CaYAgGa [F-43m]
functional: PBEsol
phonon-limited resistivity at 300 K: 31.6 μΩ cm

Se [I4/mmm]
functional: vdW-DF-cx
density of states within about 0.4 eV of the Fermi level: 0.602 states/eV per atom
highest zone-centre vibration of the computed cell: 269.1 cm⁻¹

tetragonal Na2BiH [I4mm]
functional: r2SCAN
remark: doubtful
mean electron effective mass: 0.13 m_e

trigonal MgCd2Se3 [P-3m1], cell parameters taken from MgCd2S3
functional: LAK
theoretical smallest direct gap: 1.795 eV